Calculated properties

ZnInGaO<sub>4</sub> (R3m), Be<sub>Ga</sub>, ordered approximant, 1e20 defects/cc, each with charge +1, excl. free-carrier scattering, directional avg. | PBEsol (partly with r2SCAN force constants) + T-matrix and Boltzmann transport (remark: the same calculation in r2SCAN missed its lab check on dopants that give free carriers; the defect's scattering is probably a little low; the real, disordered material conducts heat much less well) | κ<sub>L</sub> at 200 K: 27.2 W/m-K | κ<sub>L</sub> at 400 K: 12.8 W/m-K | κ<sub>L</sub> at 600 K: 8.58 W/m-K